Calculated properties

ZrVMo2Si4 in Pmm2 / optB88-vdW / formation energy per atom -0.2 eV per atom
CuInBr4 in P3m1 / r2SCAN+D4 (remark: doubtful: it includes the strain energy of another functional's geometry) / formation energy per atom -0.7 eV per atom
AgBiSe2 in I4_1/amd / r2SCAN+rVV10 (remark: doubtful: it includes the strain energy of another functional's geometry) / formation energy per atom -0.3 eV per atom [expt.: AgBiSe2 (P-3m1): formation enthalpy = -94.1 kJ/mol (298 K, EMF)]
Ni3Si in Fm-3m / GGA-PBEsol / formation energy per atom -0.4 eV per atom [expt.: Ni3Si (Pm-3m): formation enthalpy = -149.1 kJ/mol (298 K)]
NaBBr4 in Cmcm / GGA-PBEsol / formation energy per atom -1.0 eV per atom
NaOH in Pbcm / RPBE / formation energy per atom -1.3 eV per atom [expt.: NaOH (Cmcm): formation enthalpy = -425.93 kJ/mol (298 K)]
NiCo5Pd2 in P3m1 / MACE-MPA-0 (machine-learned potential) / formation energy per atom 0.1 eV per atom
ScLuO3 in P2_1/m / GGA-PBEsol / formation energy per atom -3.7 eV per atom